Q: What does HSE03 give for Cl<sub>6</sub>Rb<sub>3</sub>Y (R-3)?
A: The K<sub>0</sub> is 14 GPa.

Q: What does MACE-MPA-0 (machine-learned potential) give for AgCuO<sub>4</sub>Sr<sub>2</sub> (C2/m) (remark: doubtful: the cell is unstable against strain in DFT)?
A: The K<sub>0</sub> is 82 GPa.

Task: estimate the PET-MAD-S 1.6 (machine-learned potential) result for CaInPt<sub>2</sub>Ti (I-4m2).
Answer: K<sub>0</sub> 102 GPa

Task: estimate the MACE-MPA-0 (machine-learned potential) result for BiLa<sub>2</sub>Sb<sub>2</sub> (Immm).
Answer: K<sub>0</sub> 47 GPa